First-principles data

Q: What does r2SCAN give for F solute at the Σ9(114)[1-10] STGB in fcc Ir (one solute atom per 1.25 nm²) (remark: not checked against measurements; the parted cell's thin grains changed as it relaxed)?
A: The ΔE_seg,FS from substitutional bulk Ir, solute in as-cleaved position, negative if bound is -2.88 eV.